DFT (r2SCAN) run on Ti8Ni9Ge2 (P-6m2) finished: maximum magnetic moment on an individual atom = 0.80 μB, μ_0M_s = 0.00 T, modulus of the electron spin polarization P(EF) = 0.0 %, lowest energy among non-FM spin configurations, referenced to FM = -7 meV per magnetic atom
r2SCAN+rVV10 run on rhombohedral In3 Te4 (R-3m) finished: V/N = 31.0 Å3/atom
DFT (PBE) run on orthorhombic B2 O1 Sc1 Ta2 (Cmmm) finished: modulus of elasticity in shear = 125.9 GPa, elastic modulus = 320 GPa
hybrid DFT (HSE06) run on BHF2 (P41212) finished: calculated electronic band gap = 9.29 eV
DFT (r2SCAN) run on cubic Eu1 O3 Ta1 (Pm-3m) finished: ΔHf = -3.08 eV/atom
optB86b-vdW run on scheelite-type NaReO4 finished: V/N = 13.9 Å3/atom
r2SCAN+rVV10 run on orthorhombic Cu1 Rb1 S2 Sb2 Se2 (Cmcm) finished: magnetization M = 0.00 μ_B/atom
r2SCAN+rVV10 run on tetragonal In1 K2 Te4 Tl1 (I-42m) finished: magnetization M = 0.00 μ_B/atom
DFT (r2SCAN) run on orthorhombic Bi1 Mn3 P3 Sr3 (Fmmm) finished: magnetization M = 0.00 μ_B/atom
DFT (r2SCAN) run on tetragonal Cu1 K3 O2 (P42/mnm) finished: V/N = 20.9 Å3/atom
r2SCAN+rVV10 run on CaTh2Br6 (C2/m) finished: ΔHf = -1.66 eV/atom
r2SCAN+U run on cubic Mn2 Mo1 O4 (Fd-3m) finished: mass density = 5.27 g/cm³, energy relative to competing phases = 111 meV per atom
DFT (r2SCAN) run on hexagonal Mn1 N3 Na6 (P63/mcm) finished: ΔHf = -0.15 eV/atom
DFT (r2SCAN) run on tetragonal Ag2 Mg1 O3 (I-4m2) finished: magnetization M = 0.00 μ_B/atom
r2SCAN+U run on monoclinic Co2 O13 P4 (P21/m) finished: magnetization M = 0.00 μ_B/atom
DFT (r2SCAN) run on orthorhombic Sb1 V1 (Cmcm), spin-unpolarized finished: mass density = 7.22 g/cm³, atomisation energy per atom = 3.57 eV/atom, N(EF) = 1.382 per eV per atom
r2SCAN+U run on orthorhombic Cs3 F10 Ni2 (Pmmm) finished: ΔHf = -2.29 eV/atom
DFT (r2SCAN) run on orthorhombic Li4 O4 Si1 (Cmcm) finished: electronic dielectric permittivity εel (r2SCAN meta-GGA) = 2.61
DFT (r2SCAN) run on monoclinic Ca2 O6 Sr1 Te1 (P21/c), spin-unpolarized finished: V/N = 13.9 Å3/atom
r2SCAN+rVV10 run on rhombohedral F3 Li1 Pd1 (R-3) finished: mass density = 4.92 g/cm³, energy relative to competing phases = 66 meV per atom, atomisation energy per atom = 3.82 eV/atom
DD-r2SCANH run on tetragonal C1 K1 N1 O1 (P4mm) finished: calculated electronic band gap = 8.24 eV
DFT (PBE) run on tetragonal Ba1 Ge2 Ir2 (I4/mmm) finished: mass density = 10.28 g/cm³, energy relative to competing phases = -82 meV per atom, atomisation energy per atom = 5.41 eV/atom, N(EF) = 0.23 per eV per atom
DFT (PBE) run on trigonal N3 Sm2 Ti1 (P-3m1) finished: V/N = 13.7 Å3/atom
DFT (r2SCAN) run on orthorhombic Ag2 F6 Rb1 (Aea2) finished: mass density = 4.80 g/cm³, energy relative to competing phases = 56 meV per atom, atomisation energy per atom = 2.97 eV/atom
DFT (r2SCAN) run on orthorhombic P2 Re4 Sr1 (Cmmm) finished: magnetization M = 0.00 μ_B/atom
DFT (r2SCAN) run on tetragonal Ba1 F1 Ir1 Sb1 (P4/mmm) finished: mass density = 8.58 g/cm³, energy relative to competing phases = 30 meV per atom, atomisation energy per atom = 5.08 eV/atom, N(EF) = 0.32 per eV per atom
r2SCAN+rVV10 run on Zr3ON2S2 (R-3m) finished: ΔHf = -2.30 eV/atom
r2SCAN+rVV10 run on monoclinic Na1 O6 Ru1 Sr1 Ti1 (C2/m) finished: maximum magnetic moment on an individual atom = 1.42 μB, μ_0M_s = 0.00 T, lowest energy among non-FM spin configurations, referenced to FM = -127 meV per magnetic atom
r2SCAN+U run on tetragonal Cl6 K1 Mn4 N1 (P-421m) finished: V/N = 25.1 Å3/atom
DFT (PBE) run on hexagonal Co3 Mg2 Mn1 (P63/mmc) finished: ΔHf = 0.00 eV/atom
r2SCAN+rVV10 run on rhombohedral Ag1 I2 (R-3m) finished: mass density = 5.80 g/cm³, atomisation energy per atom = 2.18 eV/atom
r2SCANh run on tetragonal Al1 Na1 Se2 (I4/mcm) finished: calculated electronic band gap = 3.54 eV